Calculated properties

amorphous In-Zn oxide (In:Zn = 1:3), O atom (bonded to 1 In and 3 Zn; 3.28 Å from the defect) (the higher in coupling of 2 such) at an O vacancy with one H 3.7 Å away (charge -1; as H on metal; the missing O was bonded to 4 Zn; the metals nearest to the vacant site are Zn at 1.3 Å, Zn at 1.7 Å, Zn at 1.7 Å, Zn at 2.8 Å and In at 3.3 Å)
functional: HSE06 on r2SCAN geometries
remark: such values missed their lab check; a learned potential made the glass; it may ionize in a larger cell; metals trap two of the electrons, and in HSE06 such forms are almost never as stable as charge +1; includes a lasting rearrangement of the glass
¹⁷O quadrupole coupling C_Q (eQV_zz/h): -2.67 MHz